Computed values

ωB97M-V//ωB97X-D3(BJ) gives the gas-phase dissociation TiBr2⁻ → TiBr⁻ + Br (remark: not checked against measurements; a ground state's spin is unsure) a dissociation energy at 0 K of 4.47 eV. ωB97M-V//ωB97X-D3(BJ) gives the gas-phase dissociation Ir(EtCp)(CO)⁺ → Ir(CO)⁺ + EtCp (remark: not checked against measurements) a dissociation energy at 0 K of 4.97 eV. ωB97M-V//ωB97X-D3(BJ) gives the gas-phase dissociation In(vinyl)⁻ → In + C2H3⁻ (remark: not checked against measurements) a dissociation energy at 0 K of 2.09 eV. ωB97M-V//ωB97X-D3(BJ) predicts that gas-phase fragmentation of the Ge(NCO)4⁻ anion to Ge(NCO)3⁻ and neutral NCO (remark: not checked against measurements) has a dissociation energy at 0 K of 1.74 eV. ωB97M-V//ωB97X-D3(BJ) gives the gas-phase dissociation RuO2F2⁺ → RuOF2 + O⁺ (remark: not checked against measurements) a dissociation energy at 0 K of 5.86 eV. ωB97M-V//ωB97X-D3(BJ) gives the gas-phase dissociation Si2H5(NiPr2)⁻ → SiH3SiHN(CH(CH3)2)2⁻ + H (parent molecule: (diisopropylamino)disilane) (remark: not checked against measurements; the ion is at best metastable) a dissociation energy at 0 K of 1.46 eV. ωB97M-V//ωB97X-D3(BJ) predicts that the reaction ZrCl4(PH3)⁺(g) → ZrCl3(PH3)(g) + Cl⁺(g) (remark: not checked against measurements) has a dissociation energy at 0 K of 7.95 eV. ωB97M-V//ωB97X-D3(BJ) predicts that the gas-phase dissociation HfF4(CO)⁺ (in loosely held pieces) → HfF3(CO)⁺ + F (remark: not checked against measurements; DFT may falsely share the charge between the ion's pieces) has a dissociation energy at 0 K of 1.37 eV. ωB97M-V//ωB97X-D3(BJ) gives the gas-phase dissociation Zr(OMe)3(SMe)⁺ → Zr(OMe)2(SMe)⁺ + OCH3 (remark: not checked against measurements) a dissociation energy at 0 K of 3.01 eV. ωB97M-V//ωB97X-D3(BJ) gives the gas-phase dissociation SiF4(NMe3)⁺ (in loosely held pieces) → SiF4 + NMe3⁺ (remark: not checked against measurements) a dissociation energy at 0 K of 0.15 eV. ωB97M-V//ωB97X-D3(BJ) gives the gas-phase dissociation BBr3(NCMe)⁺ → BBr2(NCMe) + Br⁺ (NCMe: acetonitrile) (remark: not checked against measurements) a dissociation energy at 0 K of 5.80 eV. ωB97M-V//ωB97X-D3(BJ) gives the gas-phase dissociation AsCl2(NEtMe)⁻ → AsCl2 + NEtMe⁻ (remark: not checked against measurements) a dissociation energy at 0 K of 3.28 eV. ωB97M-V//ωB97X-D3(BJ) predicts that the reaction InH2(OH)⁺(g) → InH(OH)⁺(g) + H(g) (remark: not checked against measurements) has a dissociation energy at 0 K of 0.29 eV. ωB97M-V//ωB97X-D3(BJ) predicts that the gas-phase dissociation SiMe3(NiPr2)⁺ → SiMe3⁺ + NiPr2 (remark: not checked against measurements) has a dissociation energy at 0 K of 2.83 eV. ωB97M-V//ωB97X-D3(BJ) gives the gas-phase dissociation ScCl2I⁻ → ScCl2 + I⁻ (remark: not checked against measurements; unsure, as CCSD(T) disagrees) a dissociation energy at 0 K of 2.70 eV. ωB97M-V//ωB97X-D3(BJ) gives the gas-phase dissociation ZrF3(NMe2)⁻ → ZrF2(NMe2) + F⁻ (remark: not checked against measurements) a dissociation energy at 0 K of 3.56 eV. ωB97M-V//ωB97X-D3(BJ) gives gas-phase cleavage of TaF2(OH)⁺ into TaF2 and OH with charge retention on OH (remark: not checked against measurements; a ground state's spin is unsure) a dissociation energy at 0 K of 11.09 eV. ωB97M-V//ωB97X-D3(BJ) predicts that the gas-phase dissociation SiH3(SiMe3)⁺ → SiH2(SiMe3) + H⁺ (remark: not checked against measurements) has a dissociation energy at 0 K of 8.65 eV. ωB97M-V//ωB97X-D3(BJ) gives the gas-phase dissociation ZrMeCl2⁻ → ZrCl2 + CH3⁻ (remark: not checked against measurements; a ground state's spin is unsure) a dissociation energy at 0 K of 4.21 eV. ωB97M-V//ωB97X-D3(BJ) predicts that the gas-phase dissociation iPr-fmd⁺ (rearranged) → (CH3)2CHNCH + NiPr⁺ (rearranged) (parent molecule: the neutral radical of the N,N'-diisopropylformamidinato ligand) (remark: not checked against measurements) has a dissociation energy at 0 K of 4.42 eV. ωB97M-V//ωB97X-D3(BJ) predicts that the gas-phase reaction WOBr3⁻ → WBr3 + O⁻ (remark: not checked against measurements) has a dissociation energy at 0 K of 8.13 eV. ωB97M-V//ωB97X-D3(BJ) predicts that the gas-phase dissociation SnH(NH2)⁻ → SnH + NH2⁻ (remark: not checked against measurements) has a dissociation energy at 0 K of 2.99 eV. ωB97M-V//ωB97X-D3(BJ) gives the gas-phase dissociation C2F3I⁺ → CFI + CF2⁺ (parent molecule: trifluoroiodoethylene) (remark: not checked against measurements) a dissociation energy at 0 K of 5.89 eV. ωB97M-V//ωB97X-D3(BJ) gives the gas-phase dissociation Si(nPr)F2⁺ → SiF2 + nPr⁺ (rearranged) (remark: not checked against measurements) a dissociation energy at 0 K of 1.54 eV.